Computed values

Within rev-vdW-DF2, atomic C adsorbed on Rh(111) precovered with 6.0 N per nm² (1.01 nm² cell) (remark: the layer has a lower arrangement that the search missed) is found to have a sum of net atomic Bader charges over the adsorbate of -0.33 e, a work function shift upon adsorption of 0.08 eV and a highest harmonic vibrational frequency of the adsorbate of 626 cm^-1. ring-closed C(C(CH$_3$)$_2$)CHCHC(CH$_3$)CHCH adsorbed on ruthenium (0001) was studied in rev-vdW-DF2, where its sum of net atomic Bader charges over the adsorbate equals -0.46 e, its change in work function due to adsorption of one adsorbate per 1.59 nm² equals -0.92 eV and its highest harmonic vibrational frequency of the adsorbate equals 3076 cm^-1. N2 adsorbed on bare amorphous InGaZnO4 (coverage 0.86 per nm², intact) was studied in r2SCAN+rVV10 (remark: one small patch, and a learned potential made the glass), where its adsorbate charge state from Bader charge analysis (net charge, electron gain negative) equals 0.03 e and its ΔE$_{vac}$ on adsorption equals -0.33 eV. SiHMe3 adsorbed on bare Cu(111) (coverage 1.14 per nm², intact) was studied in r2SCAN+rVV10, where its adsorbate charge state from Bader charge analysis (net charge, electron gain negative) equals 0.04 e and its Δφ upon adsorption equals -1.00 eV. Within rev-vdW-DF2, atomic B adsorbed on Al-terminated θ-CuAl2(001) is found to have a sum of net atomic Bader charges over the adsorbate of -2.33 e, a change in work function due to adsorption of one adsorbate per 1.46 nm² of 0.13 eV and a highest harmonic vibrational frequency of the adsorbate of 512 cm^-1. SiCH3 adsorbed on silicon-terminated CoSi2(111) after deposition of 16.1 at./nm² of silicon (slab cell with a surface area of 1.12 nm²) was studied in rev-vdW-DF2, where its sum of net atomic Bader charges over the adsorbate equals 0.27 e, its work function shift upon adsorption equals -0.76 eV and its highest harmonic vibrational frequency of the adsorbate equals 3026 cm^-1. CF on Ir(111) with one fcc-hollow O per four surface Ir atoms in a (2×2) arrangement (molecular adsorption, coverage 0.98 nm⁻²) was studied in r2SCAN+rVV10 (remark: at best metastable, as a reacted form is lower in r2SCAN+rVV10; a bond of the surface opens), where its adsorbate charge state from Bader charge analysis (net charge, electron gain negative) equals 0.78 e, its Δφ upon adsorption equals 0.13 eV and its adsorbate magnetic moment, Hirshfeld spin analysis, magnitude equals 0.00 μB. Within r2SCAN+rVV10, HNMe2 adsorbed on 4H-SiC(0001), with one OH on each top Si atom (molecular adsorption, coverage 1.02 nm⁻²) (remark: an idealized termination) is found to have an adsorbate charge state from Bader charge analysis (net charge, electron gain negative) of 0.11 e and a ΔE$_{vac}$ on adsorption of -0.61 eV. Within rev-vdW-DF2, BH* on Mo(321) is found to have a sum of net atomic Bader charges over the adsorbate of -0.75 e, a change in work function due to adsorption of one adsorbate per 1.11 nm² of 0.05 eV and a highest harmonic vibrational frequency of the adsorbate of 2041 cm^-1. W(CO)$_6$ precursor or reactant on an unpassivated β-Ga$_2$O$_3$(010) surface (molecular adsorption, coverage 0.73 nm⁻²) was studied in r2SCAN+rVV10 (remark: the surface is metastable, as it has a lower form), where its adsorbate charge state from Bader charge analysis (net charge, electron gain negative) equals 0.15 e and its ΔE$_{vac}$ on adsorption equals -0.72 eV. SiClI adsorbed on Si-terminated C54-TiSi2(111) was studied in rev-vdW-DF2 (remark: some starts fell apart, so it may be short-lived), where its sum of net atomic Bader charges over the adsorbate equals -0.29 e, its change in work function due to adsorption of one adsorbate per 1.36 nm² equals 0.18 eV and its highest harmonic vibrational frequency of the adsorbate equals 475 cm^-1. Within r2SCAN+rVV10, HCl adsorbed on TiN(111), with a full layer of NH in the places of the next N (coverage 1.08 per nm², intact) (remark: an idealized termination; at best metastable, as a reacted form is lower in r2SCAN+rVV10) is found to have an adsorbate charge state from Bader charge analysis (net charge, electron gain negative) of -0.05 e and a Δφ upon adsorption of 0.64 eV. Within rev-vdW-DF2, the CH$_3$CCHCCH$_3$ adsorbate on the Al/Rh-terminated RhAl(110) facet is found to have a sum of net atomic Bader charges over the adsorbate of -0.31 e, a change in work function due to adsorption of one adsorbate per 1.01 nm² of -0.61 eV and a highest harmonic vibrational frequency of the adsorbate of 2987 cm^-1. cyclo[CH2CH2CH2CHCHCH] adsorbed on Al-terminated γ-TiAl(110) was studied in rev-vdW-DF2, where its sum of net atomic Bader charges over the adsorbate equals -0.84 e, its change in work function due to adsorption of one adsorbate per 1.37 nm² equals -0.26 eV and its highest harmonic vibrational frequency of the adsorbate equals 3032 cm^-1. SiMe3(NHSiMe3) adsorbed on Ge(100)-(2×1), with one H on each dimer atom (molecular adsorption, coverage 0.78 nm⁻²) was studied in r2SCAN+rVV10, where its adsorbate charge state from Bader charge analysis (net charge, electron gain negative) equals -0.03 e and its ΔE$_{vac}$ on adsorption equals -0.12 eV. CH$_3$C(C)C(C)CH$_3$ on the Ru/Si-terminated CsCl-type RuSi(110) surface was studied in rev-vdW-DF2, where its sum of net atomic Bader charges over the adsorbate equals -1.95 e, its change in work function due to adsorption of one adsorbate per 0.97 nm² equals -0.90 eV and its highest harmonic vibrational frequency of the adsorbate equals 3038 cm^-1.